Formula & Space group & Theory & Remark & Result \\
\hline
Ba$_3$O$_2$Se & P$\bar{3}$m1 & HSE06 hybrid DFT & - & E$_{form}$ -2.4 eV/atom \\
NaLi2As & R3m & PET-OMat-S (machine-learned potential) & without LO-TO splitting & highest-frequency Γ mode without LO–TO splitting 430 cm⁻¹ \\